Computed values

compound	system	functional	remark	r(Ti···N) of the scissile bond in the transition structure [Å]	TS imaginary mode frequency with a frozen slab (absolute value) [cm-1]	total net Bader charge of the adsorbed species in the TS geometry [e]	ZPE correction to the forward barrier [eV]
reaction Ti(N(CH3)2)3(Cp)* → Ti(N(CH3)2)2(Cp)* + N(CH3)2* on Si-terminated C54-TiSi2(111) precovered with 7.7 CH3 per nm²	supercell area of 1.82 nm²	rev-vdW-DF2	the barrier may be too high, as the path starts above the reactants' lowest state; the surface itself rearranges; the layer rearranges into a higher form than its reference, and a lower one may exist	3.29	63	-0.43	0.01